Simulation summary

Within DD-PBE0 on HSE06 geometries, Ba on Hf's site next to F on O's site in monoclinic HfO2 (P21/c) (charge 0, spin 1/2, on the O site with 3 Hf at a mean 2.08 Å, about C1 symmetry) (remark: this charge is never the stable one) is found to have a net spin on all the Ba atoms of 0.02 electrons, a net spin on all the F atoms of 0.00 electrons, a net spin on all the Hf atoms of -0.03 electrons and a net spin on all the O atoms of 1.00 electrons.